Within DFT (PBE), Zr<sub>3</sub>Ni<sub>2</sub>Zn [Fd-3m] is found to have a ΔE<sub>f</sub> of -0.31 eV per atom.
Within DFT (r2SCAN), TiTaNbAl<sub>9</sub> [Fmm2] is found to have a DOS within ~0.4 eV of E<sub>F</sub> of 0.257 states/eV per atom.
Within DFT (PBE), MgLaLuO<sub>4</sub> [I4mm] (remark: doubtful) is found to have a hole effective mass m<sub>h</sub>* harmonically averaged over directions of 2.342 m_0.
Co<sub>2</sub>PtNiGe<sub>8</sub> [C2/m] ((001) biaxial strain, ε = +1.6%) was studied in DFT (PBEsol), where its DOS within ~0.4 eV of E<sub>F</sub> equals 0.351 states/eV per atom, its strain energy equals 4.043 meV atom⁻¹ and its mean in-plane normal stress in the tension-positive convention equals 2.638 GPa.